Computed values

1. interstitial C at the coincidence interface of Al3Sc(111) with N-terminated wurtzite AlN(000-1), one impurity atom per 1.16 nm², near-coincidence match of 4:13 surface cells, in-plane rotation 13.9°, misfit accommodated by straining AlN 3.2% and 3.2%: DFT (PBEsol) (remark: not checked against measurements; an idealized interface, with no sites tried inside the AlN) minimum segregation energy over all sites, referenced to an interstitial site in bulk Al3Sc (negative = attractive) -1.15 eV